Computed values

At the r²SCAN level, a C dangling bond (backed by three Si, a C adatom over a second-layer C) with B in place of the C near the interface of SiO2 on the polar faces of 4H-SiC (0.4 Å into the amorphous SiO2 from interface 1, the Si face, (0001), of 4H-SiC against SiO2) (remark: one site in one model; one charge is only metastable; the same calculation in HSE06 missed its lab check) shows a thermodynamic charge-state transition energy (+2/+1) measured from the valence band top of 4H-SiC of -0.33 eV, a thermodynamic charge-state transition energy (+2/0) measured from the valence band top of 4H-SiC of -0.29 eV, a thermodynamic charge-state transition energy (+1/0) measured from the valence band top of 4H-SiC of -0.25 eV and a thermodynamic charge-state transition energy (0/-1) measured from the valence band top of 4H-SiC of 3.40 eV.